Calculated properties

formula  symmetry  case  functional  lowest ω_opt(Γ) (r2SCAN, negative if imaginary) [1/cm]  ω_max(Γ) (r2SCAN, no LO-TO splitting) [1/cm]  DFT (r2SCAN) frequency of the lowest-lying period-doubling lattice mode (imaginary taken as negative) [1/cm]  largest-magnitude imaginary frequency in the r2SCAN phonon spectrum (shown as negative, 0 if none) [1/cm]  highest phonon frequency calculated with r2SCAN [1/cm]  mean vibrational frequency from the r²SCAN functional [1/cm]
tetragonal BiSrLi  P4/nmm  element: Sr  r2SCAN, harmonic  58  340  34  0  344  152
tetragonal BaK3HTe2  I4mm  element: Ba  r2SCAN, harmonic  44  739  26  0  803  180
tetragonal MgKN  P4/nmm  element: K  r2SCAN, harmonic  105  469  42  0  564  281